1. (110)-oriented lutetium niobate surface (C2/m, monoclinic), film 11.3 angstroms in thickness: r2SCAN electron affinity χ 2.75 eV
2. Ti2Pd2AlSb (I-42d), (110) surface, 4.3 Å film: r2SCAN average nearest-neighbor distance 2.517 angstrom, slab thickness between the outermost nuclei 2.747 angstrom, closest atom–atom distance 2.444 angstrom
3. La4PdZn (P4/mcc, tetragonal), In_Pd defect, 1 out of 4: r2SCAN ΔE_sub 0.94 eV
4. AlCoTi (P63/mmc, hexagonal): PBEsol density of electronic states g(E) within roughly 0.4 eV on either side of the Fermi level 0.370 states/eV per atom, shear modulus (VRH average) 64.20 GPa, modulus of elasticity (Hill average) 170.2 GPa, C11 284.8 GPa, C12 131.6 GPa, C13 83.26 GPa
5. CoHfSi (Pnma, orthorhombic), Al_Co defect, 1 out of 8: PBEsol ΔE_sub 1.00 eV
6. LaO9Sc3Y2 (P1, triclinic), Ca_Y defect (site 1 of 2), 1 out of 4: AM05 total spin moment per cell 1 μB, highest spin moment of any atom 0.416 μB
7. AsGa7InP7 (Cm, monoclinic), neutral As_i defect, 32-site supercell: HSE06 calculated widest band gap in the vicinity of the Fermi level 0.906 eV, calculated HOMO-LUMO energy gap ΔEHL 0.444 eV, total spin moment per cell 1 μB, highest spin moment of any atom 0.145 μB
8. (10-10)-oriented AuCuSn2 surface (P-3m1, trigonal), film 7.3 angstroms in thickness: HSEsol calculated band gap Eg 0.00 eV